{"compound": "Pt2Ga2Al", "space_group": "P-3m1", "method": "DFT-r2SCAN", "cell volume per atom [Å³/atom]": 16.2}